DFT results

electron-attachment-induced dissociation of gaseous CoCl into Co⁻ and a neutral chlorine atom; B2GP-PLYP-D3(BJ)//ωB97X-D3(BJ) (remark: not checked against measurements; the double hybrid and the other functionals disagree; spin-contaminated; an electronic state is unsure); thermochemical threshold energy at 0 K 2.37 eV
fragmentation of an isolated HOCH₂CH₂OH molecule into CH₂CH₂OH⁻ and OH upon electron attachment, parent molecule: ethylene glycol; CCSD(T)//ωB97X-D3(BJ) (remark: not checked against measurements); thermochemical threshold energy at 0 K 3.39 eV
the gas-phase dissociative ionization e⁻ + Mo(NtBu)(OH) → Mo(OH)⁺ + NtBu + 2 e⁻; r2SCAN-D4//ωB97X-D3(BJ) (remark: not checked against measurements); thermochemical threshold energy at 0 K 12.49 eV
gas-phase dissociative electron attachment e⁻ + tBuCOOH → (CH3)3CCO2⁻ + H, parent molecule: pivalic acid; PBE0-D3(BJ)//ωB97X-D3(BJ) (remark: not checked against measurements); thermochemical threshold energy at 0 K 1.28 eV
gas-phase dissociative electron attachment e⁻ + SiMe3(NHSiMe3) → SiMe3 + NHSiMe3⁻; r2SCAN-D4//ωB97X-D3(BJ) (remark: not checked against measurements); thermochemical threshold energy at 0 K 2.98 eV
dissociation of an isolated SbOCl molecule into SbCl and O⁻ upon capture of a free electron; PBE0-D3(BJ)//ωB97X-D3(BJ) (remark: not checked against measurements); thermochemical threshold energy at 0 K 2.90 eV
gas-phase dissociative electron attachment e⁻ + Ta(NtBu)H3 → TaH3 + NtBu⁻; ωB97M-V//ωB97X-D3(BJ) (remark: not checked against measurements); thermochemical threshold energy at 0 K 6.23 eV
production of O₂CH⁻ plus SnCl₃ by dissociative attachment of a free electron to vapor-phase SnCl₃(O₂CH); B2GP-PLYP-D3(BJ)//ωB97X-D3(BJ) (remark: not checked against measurements); thermochemical threshold energy at 0 K 0.12 eV